Relaxed structures from a DFT study of interstitial H at the Al core of the 30° Shockley partial in AlSb (F-43m)

They can include metastable forms and reference structures, such as a clean host or a free molecule. Learned potentials proposed many of the starting structures, and made any amorphous part.

The defect in the perfect supercell (Al288HSb288, charge +1), relaxed in r2SCAN:
577
Lattice="22.7057 -21.4071 0 22.7057 21.4071 0 0 0 17.4789" pbc="T T T"
Sb 22.707 -18.73 -0.001
Al 25.23 -17.839 -0.001
Sb 17.662 -15.162 0.001
Sb 25.229 -15.165 0.001
Al 20.185 -14.271 0.001
Al 27.752 -14.274 0.001
Sb 12.616 -11.593 0.001
Sb 20.183 -11.596 0.002
Sb 27.751 -11.599 0.003
Al 15.14 -10.702 0.001
Al 22.707 -10.706 0.003
Al 30.274 -10.707 0.001
Sb 15.138 -8.026 0.001
Sb 22.705 -8.031 0.004
Sb 30.274 -8.032 0.005
Al 10.093 -7.135 -0.001
Al 17.663 -7.136 0.002
Al 25.228 -7.14 0.005
Sb 10.092 -4.46 -0.001
Sb 17.661 -4.461 0.003
Sb 25.221 -4.465 0.011
Sb 32.811 -4.46 0.028
Al 12.616 -3.569 0
Al 20.185 -3.57 0.004
Al 27.741 -3.572 0.013
Sb 12.615 -0.893 0
Sb 20.185 -0.894 0.005
Sb 27.753 -0.896 0.012
Sb 35.323 -0.906 0.025
Sb 42.893 -0.89 0
Al 7.57 -0.001 -0.001
Al 15.139 -0.002 0.001
Al 22.708 -0.002 0.006
Al 30.277 -0.002 0.012
Sb 7.568 2.674 0
Sb 15.138 2.674 0.001
Sb 22.708 2.673 0.004
Sb 30.276 2.675 0.011
Sb 37.845 2.677 0.003
Al 10.091 3.565 0
Al 17.661 3.565 0.001
Al 25.232 3.566 0.004
Al 32.797 3.578 0.01
Al 40.367 3.569 -0.001
Sb 10.091 6.24 0.001
Sb 17.661 6.242 -0.001
Sb 25.231 6.242 0.002
Sb 32.797 6.252 0.007
Al 12.614 7.129 0
Al 27.754 7.136 0.003
Al 35.323 7.139 0.002
Sb 12.615 9.804 0.003
Sb 27.753 9.811 0
Al 30.276 10.705 -0.001
Sb 36.579 -4.458 2.148
Al 21.446 -17.838 2.184
Sb 21.445 -15.164 2.186
Sb 29.013 -15.166 2.186
Al 16.401 -14.271 2.186
Al 23.968 -14.273 2.186
Sb 16.4 -11.595 2.186
Sb 23.968 -11.598 2.187
Sb 31.535 -11.599 2.187
Al 11.355 -10.702 2.186
Al 18.924 -10.704 2.187
Al 26.491 -10.707 2.187
Sb 11.354 -8.026 2.185
Sb 18.922 -8.029 2.187
Sb 26.491 -8.031 2.19
Sb 34.058 -8.029 2.187
Al 13.878 -7.136 2.186
Al 21.446 -7.138 2.189
Al 29.014 -7.139 2.189
Al 36.58 -7.132 2.166
Sb 6.308 -4.459 2.181
Sb 13.876 -4.46 2.186
Sb 21.443 -4.463 2.192
Sb 29.014 -4.463 2.194
Al 8.832 -3.568 2.183
Al 16.4 -3.569 2.187
Al 23.966 -3.571 2.195
Al 31.539 -3.572 2.2
Al 39.099 -3.568 2.164
Sb 1.263 -0.891 2.183
Sb 8.83 -0.893 2.184
Sb 16.399 -0.893 2.187
Sb 23.97 -0.895 2.193
Sb 31.539 -0.895 2.201
Sb 39.104 -0.891 2.184
Al 3.786 0.001 2.183
Al 11.354 -0.002 2.185
Al 18.924 -0.002 2.188
Al 26.494 -0.002 2.195
Al 34.062 -0.003 2.198
Al 41.626 0.002 2.182
Sb 3.784 2.675 2.184
Sb 11.353 2.674 2.185
Sb 18.923 2.673 2.186
Sb 26.492 2.673 2.193
Sb 34.06 2.675 2.191
Sb 41.628 2.677 2.184
Al 6.308 3.566 2.185
Al 13.877 3.564 2.185
Al 21.447 3.567 2.187
Al 29.016 3.565 2.194
Al 36.583 3.568 2.186
Sb 13.876 6.24 2.186
Sb 21.446 6.242 2.184
Sb 29.015 6.242 2.191
Sb 36.583 6.245 2.187
Al 8.83 7.133 2.185
Al 16.396 7.14 2.177
Al 23.969 7.135 2.185
Al 31.537 7.139 2.191
Sb 16.394 9.82 2.172
Sb 23.968 9.81 2.182
Sb 31.536 9.814 2.187
Al 11.352 10.702 2.184
Al 18.918 10.707 2.173
Al 26.491 10.704 2.183
Sb 18.916 13.383 2.17
Sb 26.49 13.379 2.181
Al 21.44 14.275 2.172
Al 29.014 14.273 2.182
Sb 21.433 16.95 2.169
Al 23.961 17.842 2.174
Al 35.326 -3.572 4.34
Sb 22.707 -18.73 4.369
Al 25.23 -17.839 4.369
Sb 17.661 -15.163 4.371
Sb 25.229 -15.164 4.37
Al 20.185 -14.272 4.37
Al 27.752 -14.273 4.37
Sb 12.616 -11.594 4.371
Sb 20.184 -11.596 4.371
Sb 27.752 -11.598 4.372
Al 15.14 -10.703 4.371
Al 22.708 -10.706 4.372
Al 30.275 -10.706 4.371
Sb 15.138 -8.027 4.371
Sb 22.707 -8.03 4.373
Sb 30.276 -8.031 4.374
Al 10.093 -7.135 4.369
Al 17.662 -7.137 4.372
Al 25.231 -7.139 4.375
Al 32.799 -7.138 4.373
Sb 10.091 -4.46 4.369
Sb 17.659 -4.461 4.373
Sb 25.232 -4.464 4.378
Sb 32.802 -4.462 4.385
Sb 40.364 -4.458 4.357
Al 5.045 -3.566 4.364
Al 12.616 -3.568 4.37
Al 20.183 -3.569 4.375
Al 27.757 -3.573 4.379
Sb 5.046 -0.892 4.368
Sb 12.614 -0.893 4.37
Sb 20.185 -0.894 4.374
Sb 27.757 -0.897 4.383
Sb 35.322 -0.896 4.383
Sb 42.891 -0.889 4.367
Al 0.002 0.003 4.366
Al 7.569 -0.001 4.369
Al 15.138 -0.002 4.371
Al 22.709 -0.001 4.376
Al 30.282 -0.005 4.386
Al 37.844 -0.001 4.37
Sb 7.568 2.674 4.369
Sb 15.138 2.674 4.371
Sb 22.708 2.674 4.374
Sb 30.279 2.671 4.382
Sb 37.845 2.676 4.372
Al 10.091 3.565 4.37
Al 17.66 3.567 4.367
Al 25.231 3.567 4.375
Al 32.802 3.565 4.376
Al 40.367 3.569 4.369
Sb 10.091 6.241 4.37
Sb 17.66 6.244 4.363
Sb 25.23 6.242 4.372
Sb 32.8 6.243 4.375
Al 12.614 7.132 4.369
Al 20.183 7.136 4.365
Al 27.753 7.135 4.373
Al 35.323 7.136 4.371
Sb 12.613 9.807 4.369
Sb 20.182 9.813 4.361
Sb 27.752 9.811 4.37
Al 15.134 10.703 4.359
Al 22.705 10.705 4.363
Al 30.274 10.706 4.37
Sb 15.135 13.379 4.359
Sb 22.703 13.38 4.36
Sb 30.274 13.382 4.368
Al 17.656 14.275 4.353
Al 25.227 14.273 4.362
Sb 25.226 16.948 4.36
Al 20.181 17.843 4.357
Al 36.581 -7.124 6.54
Sb 36.571 -4.452 6.539
Al 39.093 -3.57 6.538
Al 16.398 7.13 6.548
Sb 16.401 9.805 6.543
Al 18.92 10.705 6.545
Sb 18.92 13.38 6.543
Sb 26.488 13.38 6.55
Al 21.443 14.274 6.543
Sb 21.45 16.948 6.54
Al 23.971 17.843 6.545
Al 21.446 -17.838 6.553
Sb 21.445 -15.163 6.555
Sb 29.013 -15.166 6.555
Al 16.401 -14.271 6.555
Al 23.969 -14.273 6.555
Sb 16.4 -11.595 6.556
Sb 23.968 -11.598 6.557
Sb 31.536 -11.599 6.557
Al 11.355 -10.703 6.555
Al 18.924 -10.704 6.556
Al 26.491 -10.707 6.557
Sb 11.354 -8.027 6.554
Sb 18.923 -8.028 6.557
Sb 26.491 -8.031 6.56
Sb 34.063 -8.034 6.556
Al 13.878 -7.136 6.555
Al 21.447 -7.138 6.558
Al 29.015 -7.14 6.56
Sb 6.305 -4.459 6.55
Sb 13.876 -4.46 6.555
Sb 21.444 -4.462 6.559
Sb 29.018 -4.464 6.567
Al 8.829 -3.568 6.553
Al 16.4 -3.569 6.557
Al 23.968 -3.571 6.56
Al 31.545 -3.577 6.574
Sb 1.263 -0.89 6.551
Sb 8.83 -0.893 6.554
Sb 16.399 -0.893 6.557
Sb 23.971 -0.895 6.562
Sb 31.545 -0.9 6.578
Sb 39.11 -0.894 6.554
Al 3.785 0.001 6.552
Al 11.353 -0.002 6.555
Al 18.923 0 6.557
Al 26.495 -0.003 6.565
Al 34.069 -0.006 6.572
Al 41.63 0.002 6.551
Sb 3.785 2.676 6.553
Sb 11.352 2.673 6.555
Sb 18.922 2.676 6.555
Sb 26.493 2.673 6.562
Sb 34.062 2.672 6.564
Sb 41.629 2.677 6.555
Al 6.308 3.567 6.554
Al 13.875 3.565 6.555
Al 21.445 3.568 6.556
Al 29.017 3.565 6.564
Al 36.585 3.568 6.557
Sb 13.875 6.24 6.554
Sb 21.444 6.244 6.553
Sb 29.015 6.242 6.56
Sb 36.584 6.245 6.557
Al 8.83 7.133 6.555
Al 23.968 7.136 6.554
Al 31.537 7.138 6.556
Sb 23.966 9.812 6.551
Sb 31.537 9.814 6.555
Al 11.353 10.699 6.554
Al 26.49 10.705 6.552
Al 29.012 14.273 6.551
Sb 22.707 -18.73 8.738
Al 25.23 -17.84 8.738
Sb 17.663 -15.16 8.74
Sb 25.229 -15.165 8.74
Al 20.186 -14.27 8.74
Al 27.752 -14.275 8.74
Sb 12.616 -11.593 8.74
Sb 20.184 -11.595 8.741
Sb 27.751 -11.6 8.742
Al 15.14 -10.702 8.74
Al 22.708 -10.705 8.741
Al 30.273 -10.708 8.742
Sb 15.139 -8.026 8.74
Sb 22.706 -8.03 8.743
Sb 30.273 -8.035 8.747
Al 10.092 -7.135 8.738
Al 17.663 -7.136 8.741
Al 25.23 -7.139 8.744
Al 32.795 -7.143 8.737
Sb 10.09 -4.46 8.738
Sb 17.661 -4.46 8.742
Sb 25.227 -4.464 8.745
Sb 40.381 -4.458 8.717
Al 5.045 -3.566 8.736
Al 12.615 -3.569 8.74
Al 20.185 -3.569 8.743
Al 27.751 -3.575 8.75
Sb 5.046 -0.892 8.737
Sb 12.614 -0.893 8.74
Sb 20.184 -0.893 8.743
Sb 42.892 -0.89 8.737
Al 0.002 0.002 8.736
Al 7.569 -0.001 8.738
Al 15.138 -0.002 8.741
Al 22.709 -0.002 8.745
Al 37.848 0.006 8.734
Sb 7.568 2.674 8.739
Sb 15.137 2.674 8.74
Sb 22.708 2.675 8.742
Sb 37.847 2.681 8.744
Al 10.091 3.565 8.739
Al 17.66 3.566 8.74
Al 25.231 3.567 8.745
Al 32.803 3.573 8.746
Al 40.369 3.572 8.74
Sb 10.091 6.24 8.74
Sb 17.66 6.242 8.738
Sb 25.23 6.242 8.741
Sb 32.799 6.248 8.741
Al 12.613 7.132 8.739
Al 20.182 7.136 8.736
Al 27.753 7.135 8.742
Al 35.323 7.137 8.741
Sb 12.614 9.806 8.739
Sb 20.182 9.812 8.734
Sb 27.752 9.811 8.739
Al 15.139 10.694 8.726
Al 22.704 10.705 8.734
Al 30.275 10.704 8.739
Sb 15.142 13.365 8.719
Sb 22.704 13.381 8.732
Sb 30.274 13.38 8.737
Al 17.659 14.273 8.727
Al 25.227 14.274 8.733
Sb 25.228 16.948 8.734
Al 20.193 17.842 8.724
Sb 32.805 -4.475 8.761
Al 35.33 -3.575 8.764
Sb 27.757 -0.898 8.752
Sb 35.336 -0.894 8.759
Al 30.282 -0.005 8.761
Sb 30.281 2.672 8.751
Al 21.447 -17.838 10.923
Sb 21.446 -15.162 10.925
Sb 29.012 -15.167 10.925
Al 16.401 -14.268 10.924
Al 23.969 -14.273 10.925
Sb 16.401 -11.593 10.925
Sb 23.967 -11.598 10.926
Sb 31.535 -11.602 10.927
Al 11.355 -10.703 10.924
Al 18.925 -10.703 10.926
Al 26.49 -10.707 10.926
Sb 11.353 -8.027 10.924
Sb 18.923 -8.027 10.926
Sb 26.491 -8.032 10.929
Sb 34.059 -8.033 10.928
Al 36.596 -7.178 10.916
Al 13.878 -7.136 10.925
Al 21.447 -7.137 10.927
Al 29.011 -7.129 10.927
Sb 6.306 -4.459 10.921
Sb 13.876 -4.46 10.925
Sb 21.445 -4.461 10.929
Sb 29.026 -4.457 10.925
Sb 36.675 -4.526 10.874
Al 8.83 -3.568 10.923
Al 16.4 -3.569 10.926
Al 23.97 -3.571 10.93
Al 39.149 -3.567 10.914
Sb 1.263 -0.891 10.921
Sb 8.83 -0.893 10.923
Sb 16.4 -0.893 10.926
Sb 23.97 -0.895 10.931
Sb 39.109 -0.89 10.924
Al 3.785 0 10.922
Al 11.353 -0.001 10.925
Al 18.923 -0.002 10.927
Al 26.494 -0.003 10.934
Al 41.63 0.003 10.921
Sb 3.784 2.675 10.924
Sb 11.353 2.674 10.925
Sb 18.923 2.674 10.926
Sb 26.493 2.673 10.931
Sb 34.058 2.665 10.922
Sb 41.631 2.679 10.924
Al 6.307 3.565 10.924
Al 13.876 3.565 10.925
Al 21.446 3.567 10.926
Al 29.017 3.566 10.932
Al 36.574 3.569 10.924
Sb 13.876 6.241 10.924
Sb 21.445 6.243 10.923
Sb 29.015 6.242 10.928
Sb 36.584 6.246 10.926
Al 8.829 7.131 10.924
Al 16.398 7.135 10.921
Al 23.968 7.136 10.924
Al 31.538 7.136 10.927
Sb 16.397 9.81 10.92
Sb 23.967 9.811 10.921
Sb 31.537 9.812 10.925
Al 11.352 10.7 10.924
Al 18.919 10.705 10.917
Al 26.49 10.705 10.922
Sb 18.921 13.38 10.916
Sb 26.489 13.38 10.92
Al 21.442 14.275 10.915
Al 29.012 14.273 10.921
Sb 21.444 16.949 10.918
Al 23.967 17.841 10.918
Al 31.576 -3.574 10.96
H 34.103 -2.718 11.05
Sb 31.54 -0.896 10.954
Al 34.077 -0.032 10.957
Al 34.904 -3.277 12.39
Sb 22.706 -18.731 13.108
Al 25.228 -17.842 13.108
Sb 17.667 -15.152 13.11
Sb 25.226 -15.168 13.11
Al 20.19 -14.266 13.11
Al 27.748 -14.28 13.11
Sb 12.616 -11.594 13.11
Sb 20.186 -11.592 13.111
Sb 27.743 -11.607 13.112
Al 15.14 -10.703 13.11
Al 22.709 -10.703 13.111
Al 30.264 -10.719 13.111
Sb 15.138 -8.027 13.11
Sb 22.707 -8.028 13.113
Sb 30.257 -8.05 13.113
Al 32.786 -7.189 13.126
Al 10.092 -7.135 13.108
Al 17.663 -7.136 13.111
Al 25.231 -7.138 13.112
Sb 10.091 -4.46 13.108
Sb 17.661 -4.461 13.111
Sb 25.23 -4.463 13.117
Sb 40.372 -4.457 13.119
Al 5.046 -3.567 13.105
Al 12.615 -3.569 13.109
Al 20.185 -3.569 13.113
Al 27.757 -3.576 13.105
Sb 5.046 -0.892 13.107
Sb 12.615 -0.893 13.11
Sb 20.184 -0.894 13.113
Sb 27.751 -0.899 13.122
Sb 42.891 -0.891 13.107
Al 0.001 0.002 13.105
Al 7.569 -0.001 13.108
Al 15.139 -0.002 13.111
Al 22.709 -0.002 13.114
Al 30.272 0.002 13.12
Al 37.886 0.027 13.122
Sb 7.568 2.674 13.109
Sb 15.138 2.674 13.11
Sb 22.708 2.674 13.112
Sb 30.279 2.677 13.12
Sb 37.855 2.699 13.11
Al 10.091 3.565 13.109
Al 17.661 3.566 13.109
Al 25.232 3.566 13.113
Al 32.806 3.566 13.102
Al 40.376 3.582 13.108
Sb 10.09 6.24 13.11
Sb 17.66 6.242 13.107
Sb 25.23 6.242 13.111
Sb 32.799 6.244 13.113
Al 12.613 7.132 13.108
Al 20.183 7.136 13.107
Al 27.753 7.135 13.111
Al 35.322 7.137 13.11
Sb 12.614 9.807 13.11
Sb 20.182 9.811 13.104
Sb 27.752 9.811 13.108
Al 15.136 10.7 13.108
Al 22.705 10.705 13.104
Al 30.275 10.705 13.108
Sb 15.137 13.371 13.121
Sb 22.705 13.38 13.102
Sb 30.274 13.38 13.107
Al 17.654 14.276 13.096
Al 25.228 14.273 13.104
Sb 25.228 16.948 13.104
Al 20.185 17.842 13.105
Sb 32.71 -4.537 13.188
Sb 35.361 -0.787 13.182
Sb 36.473 -4.385 15.102
Al 21.446 -17.838 15.293
Sb 21.445 -15.163 15.295
Sb 29.012 -15.167 15.295
Al 16.402 -14.268 15.295
Al 23.968 -14.273 15.295
Sb 16.4 -11.593 15.295
Sb 23.966 -11.598 15.297
Sb 31.535 -11.601 15.296
Al 11.355 -10.703 15.294
Al 18.925 -10.703 15.296
Al 26.489 -10.708 15.297
Sb 11.354 -8.026 15.293
Sb 18.923 -8.028 15.296
Sb 26.487 -8.033 15.299
Sb 34.073 -8.042 15.307
Al 13.878 -7.136 15.295
Al 21.447 -7.137 15.297
Al 29.011 -7.141 15.3
Al 36.566 -7.048 15.265
Sb 6.307 -4.459 15.291
Sb 13.877 -4.46 15.294
Sb 21.444 -4.462 15.299
Sb 28.994 -4.465 15.31
Al 8.831 -3.568 15.292
Al 16.401 -3.569 15.296
Al 23.968 -3.571 15.299
Al 31.512 -3.571 15.347
Al 39.015 -3.582 15.262
Sb 1.262 -0.891 15.291
Sb 8.83 -0.893 15.293
Sb 16.4 -0.893 15.296
Sb 23.968 -0.895 15.302
Sb 31.536 -0.894 15.309
Sb 39.12 -0.901 15.304
Al 3.785 0.001 15.291
Al 11.354 -0.002 15.294
Al 18.924 -0.002 15.297
Al 26.492 -0.004 15.302
Al 34.053 0.02 15.343
Al 41.634 0.002 15.294
Sb 3.784 2.675 15.293
Sb 11.353 2.674 15.294
Sb 18.923 2.674 15.296
Sb 26.493 2.673 15.3
Sb 34.056 2.693 15.307
Sb 41.629 2.678 15.293
Al 6.307 3.565 15.294
Al 13.876 3.565 15.294
Al 21.447 3.567 15.296
Al 29.016 3.568 15.301
Al 36.584 3.572 15.297
Sb 13.875 6.24 15.294
Sb 21.446 6.242 15.293
Sb 29.015 6.244 15.299
Sb 36.584 6.248 15.296
Al 8.829 7.132 15.295
Al 16.398 7.132 15.292
Al 23.969 7.135 15.294
Al 31.538 7.137 15.296
Sb 16.4 9.807 15.291
Sb 23.968 9.811 15.291
Sb 31.537 9.813 15.294
Al 11.354 10.694 15.297
Al 18.92 10.706 15.287
Al 26.491 10.704 15.292
Sb 18.919 13.381 15.284
Sb 26.49 13.379 15.29
Al 21.442 14.273 15.286
Al 29.013 14.272 15.291
Sb 21.448 16.948 15.289
Al 23.97 17.842 15.289
Sb 40.341 -4.453 17.448
Al 35.35 -3.59 17.385
Al 32.796 -7.136 17.477
Al 5.047 -3.567 17.476
Sb 5.046 -0.892 17.477
Al 0.004 0.002 17.476
Al 37.841 0 17.474
Al 20.184 7.135 17.476
Sb 20.183 9.811 17.473
Al 15.128 10.717 17.46
Al 22.706 10.704 17.474
Sb 15.124 13.399 17.451
Sb 22.706 13.379 17.471
Sb 30.275 13.38 17.477
Al 17.648 14.28 17.46
Al 25.229 14.272 17.473
Sb 25.229 16.948 17.474
Al 20.166 17.844 17.458
